{"formula": "α-MoB2", "sg": "P6/mmm", "case": "on the lattice of NbB2", "xc": "PBEsol", "density of states within about 0.2 eV of the Fermi energy [states/eV per atom]": 0.520, "avg. Fermi velocity v_F [10⁵ m/s]": 6.220, "Voigt–Reuss–Hill shear modulus [GPa]": 135.2, "VRH Young's modulus [GPa]": 344.9, "C11 [GPa]": 494.6, "C12 [GPa]": 104.1, "observed": "unstrained MoB2 (phase not stated): Young's modulus = 569 GPa"}
{"formula": "LaNi₂Si₂", "sg": "I4/mmm, tetragonal", "xc": "r²SCAN", "density of states within about 0.2 eV of the Fermi energy [states/eV per atom]": 0.700}
{"formula": "B2 ZnAu", "xc": "r²SCAN", "density of states within about 0.2 eV of the Fermi energy [states/eV per atom]": 0.222, "avg. Fermi velocity v_F [10⁵ m/s]": 15.90}
{"formula": "Y₂C", "sg": "R3̄m, rhombohedral", "case": "biaxially strained by -1% in the (0001) plane", "xc": "PBEsol", "density of states within about 0.2 eV of the Fermi energy [states/eV per atom]": 0.886, "avg. Fermi velocity v_F [10⁵ m/s]": 2.317, "direction-averaged Drude plasma frequency [eV]": 2.688, "ab-plane unscreened plasma frequency [eV]": 3.018, "ħω_p,c [eV]": 1.861, "⟨ρλ⟩ (orientational average) [10⁻¹⁶ Ω m²]": 17.43}
{"formula": "ScAg₂Ga", "sg": "Fm3̄m, cubic", "xc": "r²SCAN", "density of states within about 0.2 eV of the Fermi energy [states/eV per atom]": 0.345, "avg. Fermi velocity v_F [10⁵ m/s]": 6.658}
{"formula": "beta-Sn", "sg": "I4₁/amd, tetragonal", "case": "under an applied pressure of 3 GPa", "xc": "LDA+SOC", "density of states within about 0.2 eV of the Fermi energy [states/eV per atom]": 0.439, "avg. Fermi velocity v_F [10⁵ m/s]": 12.91}
{"formula": "alpha-Zr", "sg": "P6₃/mmc, hexagonal", "case": "under biaxial strain of +2% in the (0001) plane, other dimensions fixed", "xc": "r²SCAN", "density of states within about 0.2 eV of the Fermi energy [states/eV per atom]": 0.847, "avg. Fermi velocity v_F [10⁵ m/s]": 3.478, "direction-averaged Drude plasma frequency [eV]": 3.973, "ab-plane unscreened plasma frequency [eV]": 3.891, "ħω_p,c [eV]": 4.133, "⟨ρλ⟩ (orientational average) [10⁻¹⁶ Ω m²]": 14.87}
{"formula": "Cd₂ZnGe", "sg": "F4̄3m, cubic", "xc": "r²SCAN", "density of states within about 0.2 eV of the Fermi energy [states/eV per atom]": 0.305, "avg. Fermi velocity v_F [10⁵ m/s]": 10.47}
{"formula": "Zr₂CN", "sg": "P3̄m1, trigonal", "xc": "PBEsol+SOC", "density of states within about 0.2 eV of the Fermi energy [states/eV per atom]": 0.340, "avg. Fermi velocity v_F [10⁵ m/s]": 4.856}
{"formula": "Cu3Au-type Pt₃In", "xc": "r²SCAN", "density of states within about 0.2 eV of the Fermi energy [states/eV per atom]": 0.716, "avg. Fermi velocity v_F [10⁵ m/s]": 4.152, "direction-averaged Drude plasma frequency [eV]": 4.999, "⟨ρλ⟩ (orientational average) [10⁻¹⁶ Ω m²]": 9.634}
{"formula": "WMoB", "sg": "P3m1, trigonal", "xc": "LDA", "density of states within about 0.2 eV of the Fermi energy [states/eV per atom]": 0.401, "avg. Fermi velocity v_F [10⁵ m/s]": 5.781}
{"formula": "TaB₂", "sg": "P6/mmm, hexagonal", "case": "lattice parameters set to HfB₂ values", "xc": "PBE", "density of states within about 0.2 eV of the Fermi energy [states/eV per atom]": 0.398, "avg. Fermi velocity v_F [10⁵ m/s]": 7.607}
{"formula": "γ-TiAl", "sg": "P4/mmm, tetragonal", "case": "under an applied pressure of 6 GPa", "xc": "PBEsol", "density of states within about 0.2 eV of the Fermi energy [states/eV per atom]": 0.892, "avg. Fermi velocity v_F [10⁵ m/s]": 3.735, "Voigt–Reuss–Hill shear modulus [GPa]": 76.49, "VRH Young's modulus [GPa]": 194.7, "C11 [GPa]": 236.4, "C12 [GPa]": 79.16, "observed": "TiAl (γ, P4/mmm) at ambient pressure: shear modulus = 75.7 GPa (298 K), Young's modulus = 175 GPa"}
{"formula": "Mg₃S₂", "sg": "R32, rhombohedral", "xc": "LDA", "density of states within about 0.2 eV of the Fermi energy [states/eV per atom]": 0.477}
{"formula": "fluorite-type AuGa₂", "case": "uniaxial ε_[001] = +3%, ε_⊥ = 0", "xc": "r²SCAN", "density of states within about 0.2 eV of the Fermi energy [states/eV per atom]": 0.305, "avg. Fermi velocity v_F [10⁵ m/s]": 11.44, "direction-averaged Drude plasma frequency [eV]": 7.698, "ab-plane unscreened plasma frequency [eV]": 7.600, "ħω_p,c [eV]": 7.890, "⟨ρλ⟩ (orientational average) [10⁻¹⁶ Ω m²]": 10.39}
{"formula": "HfNbN2", "sg": "P-6m2", "xc": "PBEsol", "density of states within about 0.2 eV of the Fermi energy [states/eV per atom]": 0.418, "avg. Fermi velocity v_F [10⁵ m/s]": 3.591, "Voigt–Reuss–Hill shear modulus [GPa]": 185.0, "VRH Young's modulus [GPa]": 458.1, "C11 [GPa]": 535.3, "C12 [GPa]": 177.3}